compound  case  theory  remark  ¹⁷O QCC (C_Q) [MHz]
amorphous oxide with a metal composition of In:Ga:Zn = 2:1:2  O atom (bonded to 2 Ga and 1 Zn; to 1 In and 2 Ga without the defect; 2.65 Å from the defect) at interstitial H (charge -1; as H on metal; nearest metals Ga at 1.7 Å, Ga at 1.8 Å, In at 2.7 Å, Zn at 3.0 Å and Ga at 3.3 Å)  LAK on r²SCAN geometries  such values missed their lab check; a learned potential made the glass; usually not the lowest form at this charge  3.74
amorphous oxide with a metal composition of In:Ga:Zn = 1:1:4  O atom (bonded to 1 Ga and 3 Zn; 3.97 Å from the defect) at interstitial H (charge +1; as a hydroxyl; nearest metals Zn at 2.3 Å, Zn at 2.4 Å, Zn at 2.4 Å, In at 2.5 Å and Zn at 2.6 Å)  HSE06 on r²SCAN geometries  such values missed their lab check; a learned potential made the glass; includes a lasting rearrangement of the glass  2.21